With HSE06, we obtain for the N_O–Na_Zn center in zinc oxide (ZnO) (charge -1, spin 1/2, about C3v symmetry, nucleus: Zn with 4 O at 1.97 to 2.00 Å, 2.89 Å from the atom with the most spin) (remark: the isotropic part lacks core polarization) an a_iso(⁶⁷Zn) of -5.91 MHz and a Zn-67 anisotropic HFCC A_dip (A∥ = A_iso + 2A_dip) of 0.47 MHz.